Simulation summary

Calculations on a (110)-oriented Pb3SnSe3Te surface (space group P4mm, No. 99) (6.3 Å film) with HSE06 (remark: doubtful: it includes the strain energy of another functional's geometry) yield a surface energy of 0.10 J m⁻².

With PBEsol, we obtain for neutral tungsten on the gallium site in W2GaSi3 (space group P4mm, No. 99) (24-atom cell) a near-Fermi-level density of states (DOS, window half-width ≈ 0.4 eV) of 0.244 states/eV per atom.